Calculations on Ca2Au3 (space group No. 71) with DFT (r2SCAN) yield a L* value of 80, an a* (CIELAB colour) of 2, a color parameter b* of 10 and a C* (CIELAB color) of 11.